{"formula": "N dopant at the O site of amorphous Ga-Zn-O with cation ratio Ga:Zn = 2:1", "case": "charge +1, as N bonded to an O, with O bonded to Ga at 1.87 Å, Ga at 2.06 Å, and N bonded to Ga at 1.90 Å, Ga at 1.96 Å, Zn at 2.01 Å", "xc": "r2SCAN", "remark": "a learned potential made the glass", "d_O-N [Å]": 1.528, "highest local vibrational mode frequency of the defect (harmonic, frozen host) [cm⁻¹]": 788, "AIM charge q(O) of that atom [e]": -0.92, "AIM charge q(N) of that atom [e]": -0.93}